DFT results

| Compound | Symmetry | Case | Theory | Work function [eV] |
|---|---|---|---|---|
| Y3ScAg4 (100) surface | P4/mmm, #123 | terminated by 4 Ag, with Y3Sc beneath | DFT-r2SCAN | 4.10 |
| lacunar spinel GaMo4Se8 (311) surface | - | Se-terminated, with Se, Ga (out of GaMo) and 2 Mo beneath | DFT-r2SCAN | 5.13 |
| Nb2InC MAX phase (10-10) surface | - | terminated by In (out of Nb2In), with 2 Nb (out of Nb2In) and 2 C beneath | DFT-r2SCAN | 4.02 |
| LaPdTl (10-10) surface | P-62m, #189 | LaPdTl-terminated, with Tl beneath | DFT-r2SCAN | 3.40 |
| LuCu2O4 (11-1) surface | C2/c, #15 | O-terminated, with LuO beneath | DFT-r2SCAN | 4.88 |
| NdScSb (101) surface | I4/mmm, #139 | Nd-terminated, with Sc beneath | r2SCAN+rVV10 | 3.20 |
| YNi4Si (110) surface | Cmmm, #65 | Ni-terminated, with NiSi beneath | DFT-r2SCAN | 4.78 |
| Ca2Fe9O13 | C2/m | (001) surface, ending in O over Fe | DFT-r2SCAN | 4.46 |
| Co20Al3B6 (110) surface | Fm-3m, #225 | Co6Al3B2-terminated, with Co beneath | DFT-r2SCAN | 4.61 |
| Y5Al (101) surface | P4/mmm, #123 | Y-terminated, with Y beneath | DFT-r2SCAN | 3.19 |
| MgCu2 | Fd-3m | (100) surface, ending in Mg over 2 Cu | DFT-r2SCAN | 3.65 |
| Ba3Pt4Al4 (110) surface | Cmcm, #63 | Ba-terminated, with Pt beneath | DFT-r2SCAN | 2.27 |